Simulation summary

Rh$_{7}$Ti$_{4}$Si$_{6}$ in Im-3m by r2SCAN with the coupling to phonons -> Sommerfeld coefficient γ (r2SCAN, SOC-corrected where applicable) 17.43 mJ/(mol K²)
Nb$_{4}$SiC$_{3}$ MAX phase by r2SCAN with the coupling to phonons -> Sommerfeld coefficient γ (r2SCAN, SOC-corrected where applicable) 14.47 mJ/(mol K²)
NiMoB$_{2}$ in Pnma, spin-orbit: if heavy by r2SCAN with the coupling to phonons -> Sommerfeld coefficient γ (r2SCAN, SOC-corrected where applicable) 3.23 mJ/(mol K²)
BePd$_{6}$Ca$_{2}$ in Fm-3m by r2SCAN with the coupling to phonons -> Sommerfeld coefficient γ (r2SCAN, SOC-corrected where applicable) 6.33 mJ/(mol K²)